Relaxed structures from a DFT study of the reaction CuI* + H* → Cu* + HI* on Al-terminated θ-CuAl2(001) precovered with 19.2 H per nm²

They can include metastable forms and reference structures, such as a clean host or a free molecule. Learned potentials proposed many of the starting structures, and made any amorphous part.

A slab (Al64Cu24H28), relaxed in rev-vdW-DF2 with the first 48 atoms held:
116
Lattice="12.0884 0 0 0 12.0884 0 0 0 25" pbc="T T F"
Al 3.979 0.957 6
Al 10.023 0.957 6
Al 0.957 2.065 6
Al 7.001 2.065 6
Al 5.088 3.979 6
Al 11.132 3.979 6
Al 2.065 5.088 6
Al 8.11 5.088 6
Al 3.979 7.001 6
Al 10.023 7.001 6
Al 0.957 8.11 6
Al 7.001 8.11 6
Al 5.088 10.023 6
Al 11.132 10.023 6
Al 2.065 11.132 6
Al 8.11 11.132 6
Cu 0 0 7.218
Cu 6.044 0 7.218
Cu 3.022 3.022 7.218
Cu 9.066 3.022 7.218
Cu 0 6.044 7.218
Cu 6.044 6.044 7.218
Cu 3.022 9.066 7.218
Cu 9.066 9.066 7.218
Al 2.065 0.957 8.435
Al 8.11 0.957 8.435
Al 5.088 2.065 8.435
Al 11.132 2.065 8.435
Al 0.957 3.979 8.435
Al 7.001 3.979 8.435
Al 3.979 5.088 8.435
Al 10.023 5.088 8.435
Al 2.065 7.001 8.435
Al 8.11 7.001 8.435
Al 5.088 8.11 8.435
Al 11.132 8.11 8.435
Al 0.957 10.023 8.435
Al 7.001 10.023 8.435
Al 3.979 11.132 8.435
Al 10.023 11.132 8.435
Cu 0 0 9.653
Cu 6.044 0 9.653
Cu 3.022 3.022 9.653
Cu 9.066 3.022 9.653
Cu 0 6.044 9.653
Cu 6.044 6.044 9.653
Cu 3.022 9.066 9.653
Cu 9.066 9.066 9.653
Al 0.932 2.069 10.665
Al 9.959 0.905 10.774
Al 1.975 5.014 10.755
Al 4.252 1.211 10.95
Al 1.831 10.884 10.94
Al 8.055 11.083 10.949
Al 7.255 1.814 10.979
Al 4.886 4.225 10.969
Al 10.877 4.228 10.967
Al 7.872 4.864 10.967
Al 4.253 7.282 10.978
Al 10.26 7.26 10.971
Al 1.196 7.892 10.991
Al 7.243 7.902 10.965
Al 4.885 10.262 10.965
Al 10.876 10.26 10.958
H 6.04 3.007 11.22
H 9.082 6.046 11.189
H 6.01 9.033 11.237
H 12.086 9.071 11.219
H 2.979 0.063 11.404
H 3.077 6.104 11.372
H 12.035 3.055 11.684
Cu 6.065 0.002 12.248
Cu 9.053 3.035 12.23
Cu 3.042 3.054 12.182
Cu 6.048 6.061 12.25
Cu 12.084 6.056 12.235
Cu 9.057 9.1 12.234
Cu 12.069 12.074 12.176
Cu 3.027 9.083 12.262
Al 2.07 0.967 12.886
Al 11.015 1.927 13.11
Al 1.117 4.111 13.169
Al 7.27 10.288 13.539
Al 10.262 10.913 13.55
Al 7.882 1.216 13.568
Al 4.864 1.804 13.592
H 6.004 3.08 13.575
Al 7.256 4.252 13.563
Al 4.23 4.835 13.561
Al 10.267 4.86 13.617
H 9.061 6.075 13.552
Al 1.794 7.259 13.577
Al 7.829 7.293 13.572
Al 4.818 7.836 13.597
Al 10.853 7.881 13.56
H 0.008 9.06 13.572
H 6.032 9.078 13.604
Al 1.209 10.28 13.588
Al 4.304 10.817 13.584
H 2.966 6.004 13.679
H 9.215 0.165 13.789
H 3.059 12.073 13.827
H 0.077 2.944 13.995
H 10.701 10.544 15.04
H 7.662 10.678 15.037
H 4.468 1.518 15.104
H 7.481 1.647 15.053
H 4.515 4.44 15.079
H 10.602 4.509 15.132
H 7.65 4.61 15.064
H 4.465 7.482 15.109
H 10.504 7.484 15.062
H 1.403 7.578 15.089
H 7.504 7.641 15.091
H 4.628 10.523 15.116
H 1.506 10.667 15.102
